First-principles data

CoCuSi$_2$ (Pmn2$_1$, No. 31), (010) slab, t$_{film}$ = 15.6 Å by LDA (remark: doubtful: it includes the strain energy of another functional's geometry) => γ$_{surf}$ 2.3 J m⁻²